Calculations on Ag-doped Σ11 (113)[1-10] symmetric tilt grain boundary in fcc Rh (energetically preferred site, 0.84 nm² of boundary area per solute atom) with r2SCAN meta-GGA yield a shortest Ag-Rh distance from the solute of 2.74 Å, a Bader charge of the Ag solute of 0.06 e and a Voronoi volume of the Ag solute of 15.2 Å³.